Simulation summary

With r²SCAN, we obtain for GeSi7 (space group P-43m, no. 215) a band-gap shift per unit pressure of -20.3 meV/GPa, a calculated band gap volume deformation potential of 1.90 eV, a calculated logarithmic volume derivative of the minimum direct bandgap of 1.90 eV and a B of 94.0 GPa.

With r²SCAN, we obtain for CaFe3N3 (space group P21/m) a band-gap shift per unit pressure of -7.6 meV/GPa, a calculated band gap volume deformation potential of 0.77 eV, a calculated logarithmic volume derivative of the minimum direct bandgap of 0.64 eV, a relative change in magnetic moment per unit volumetric strain, (dM/M)/(dV/V) of 0.56 and a B of 101 GPa.

Calculations on BaZnCl4 (space group Pbcn, no. 60) with r2SCAN+rVV10 yield a band-gap shift per unit pressure of 36.6 meV/GPa, a calculated band gap volume deformation potential of -1.03 eV, a calculated logarithmic volume derivative of the minimum direct bandgap of -1.03 eV and a B of 28.2 GPa.

With r²SCAN, we obtain for Sr3Ir2H12 (space group P-3m1, no. 164) a band-gap shift per unit pressure of 9.8 meV/GPa, a calculated band gap volume deformation potential of -0.43 eV, a calculated logarithmic volume derivative of the minimum direct bandgap of -0.91 eV and a B of 43.9 GPa.

With r²SCAN, we obtain for Rb2WO4 (space group C2/m, no. 12) a band-gap shift per unit pressure of 104 meV/GPa, a calculated band gap volume deformation potential of -2.97 eV, a calculated logarithmic volume derivative of the minimum direct bandgap of -3.36 eV and a B of 28.4 GPa.

With r2SCAN+U, we obtain for TaWO4 (space group Cmmm, no. 65) a band-gap shift per unit pressure of -19.7 meV/GPa, a calculated band gap volume deformation potential of 4.56 eV, a calculated logarithmic volume derivative of the minimum direct bandgap of 4.31 eV, a relative change in magnetic moment per unit volumetric strain, (dM/M)/(dV/V) of 0.36 and a B of 232 GPa.

With r2SCAN+U, we obtain for La2MgCoO6 (space group R-3) a band-gap shift per unit pressure of -8.5 meV/GPa, a calculated band gap volume deformation potential of 1.41 eV, a calculated logarithmic volume derivative of the minimum direct bandgap of 1.41 eV, a relative change in magnetic moment per unit volumetric strain, (dM/M)/(dV/V) of 1.40 and a B of 167 GPa.

Calculations on CsErZnSe3 (space group Cmcm) with r2SCAN+rVV10 (remark: 4f levels left out) yield a band-gap shift per unit pressure of -69.8 meV/GPa, a calculated band gap volume deformation potential of 2.01 eV, a calculated logarithmic volume derivative of the minimum direct bandgap of 0.25 eV and a B of 28.9 GPa.